Computed values

Ta4W3Ru [Fmmm] by DFT (PBEsol) → volume 16.3 Å³ per atom